| Crystal | Space group | System | Functional | Ionisation energy [eV] |
|---|---|---|---|---|
| MgTe | - | thin film exposing the (10-10) face, about 12 Å thick | PBE+D3(BJ) | 5.81 |
| HfSSe | P3m1 | sheet, 3 layers | HSE06@PBE | 6.16 |